DFT results

cadmium(II) chloride, nanosheet, biaxial strain ε∥ = -0.8%; DFT-LDA; calculated direct band gap 3.967 eV
PbPd₂Li [Fm-3m]; DFT-LDA; density of states within about 0.2 eV of the Fermi energy 0.436 states/eV per atom; mean magnitude of the group velocity on the Fermi surface 7.696 10⁵ m/s
monoclinic dirubidium molybdate, uniaxially strained by +1.5% along [100]; PBEsol0; calculated direct band gap 6.781 eV
Sc3SbSe3Te3 [Pm]; PBE+D3(BJ); mass per unit volume 5.403 g/cm3; average nearest-neighbour interatomic distance 2.736 Å; a 6.958 Å; b lattice parameter 4.002 Å; lattice parameter c 9.954 Å; β angle of the conventional unit cell 103.7 °
Al₂PCl [P3m1]; DFT (PBEsol) (remark: doubtful: it includes the strain energy of another functional's geometry); formation enthalpy -0.23 eV per atom
Zn₃CdS₂Te₂ [P-4m2], -1.6% isotropic strain within the (001) plane; DFT-LDA; electron effective mass 0.10 m0
InGe₂SbS₅, nanosheet, biaxial strain ε∥ = +1.2%; HSE06@PBE; calculated direct band gap 1.192 eV
Ga₄N₂PAs [P3m1], uniaxial ε_[0001] = +2.25%, ε⊥ = 0; PW91; density of states within about 0.2 eV of the Fermi energy 0.087 states/eV per atom
Ru2Al3 [I4/mmm]; DFT (PBE); orientationally averaged unscreened plasma frequency 4.204 eV; ωp (basal plane) 4.734 eV; c-axis unscreened plasma energy 2.862 eV; orientation-averaged ρλ product 17.11 10⁻¹⁶ Ω m²; ρλ figure of merit for basal-plane transport 13.85 10⁻¹⁶ Ω m²; out-of-plane (c-axis) ρλ product 32.35 10⁻¹⁶ Ω m²
NbZrSi2O8 [I-4m2]; SevenNet-l3i5 (machine-learned potential); incompressibility 208 GPa
AlCu₂ScO₄ [P-3m1]; r2SCAN meta-GGA; Voigt–Reuss–Hill shear modulus 60.39 GPa; Hill Young's modulus EH 161.3 GPa; elastic stiffness c11 239.9 GPa; elastic stiffness c12 83.51 GPa; elastic stiffness c13 105.2 GPa
CrMoN2 [Pmm2], -1.5% biaxial strain in the (001) plane; DFT (PBE); density of states within about 0.2 eV of the Fermi energy 0.629 states/eV per atom; mean magnitude of the group velocity on the Fermi surface 3.428 10⁵ m/s; strain energy per atom 10.65 meV/atom; average of the two in-plane principal stresses (tension taken as positive) -12.48 GPa